DFT results

Pb3Sn2SeTe4 (I4mm), +2.4% uniaxial strain along [100] by PET-OMAD-S (machine-learned potential) → softest optical mode frequency at q = 0 (negative if unstable) -35.96 cm⁻¹
Hf₂Si (I4/mcm), under biaxial strain of +2.4% in the (001) plane by HSEsol → softest optical mode frequency at q = 0 (negative if unstable) 103.7 cm⁻¹
YAuF6 (R-3) by PBEsol → softest optical mode frequency at q = 0 (negative if unstable) -102.6 cm⁻¹
Ba₂Au (I4/mmm) by HISS → softest optical mode frequency at q = 0 (negative if unstable) 49.11 cm⁻¹
HgZn3Te4 (P-43m) by Stillinger-Weber (force field) → softest optical mode frequency at q = 0 (negative if unstable) 65.76 cm⁻¹
Sr₂AgCuSe₄ (C2/m) by r2SCAN → softest optical mode frequency at q = 0 (negative if unstable) 10.57 cm⁻¹
LiCu₂BiS₄ (I-42m), under biaxial strain of -0.75% in the (001) plane by PET-MAD-S 1.6 (machine-learned potential) → softest optical mode frequency at q = 0 (negative if unstable) 72.39 cm⁻¹
La₂Se₃ (R-3c) by PBEsol → softest optical mode frequency at q = 0 (negative if unstable) 44.10 cm⁻¹, average lattice thermal conductivity at 300 K 1.506 W/m-K, κ_L (⊥ c, 300 K) 1.486 W/m-K, lattice thermal conductivity in the c direction at 300 K 1.545 W/m-K, κ_l,avg (300 K, no isotope scattering) 1.513 W/m-K